## YSc4N5 in C2/m, #12
PET-OMat-S+D3(BJ) (machine-learned potential) results
mean atomic volume: 12 A^3/atom

## SnSi4C5 in I-4, neutral C vacancy (next to 3 Si and 1 Sn), 30-atom cell, from the pure elements
r2SCAN results
remark: doubtful: it includes the strain energy of another functional's geometry
defect formation enthalpy ΔH_f: 3.8 eV

## Ta3Nb in Cmmm, #65
PET-OMAD-S (machine-learned potential) results
remark: without LO-TO splitting
maximum zone-center phonon frequency (no LO-TO splitting): 166 cm^-1

## SiGe in Fm-3m, #225
AM05 results
calculated band gap E_g: 0.0 eV
expt.: Si0.5Ge0.5 (alloy, amorphous): optical gap = 1.43 eV (film, hydrogenated a-Si,Ge:H, about 50 at.% Ge, magnetron sputtered, Tauc plot)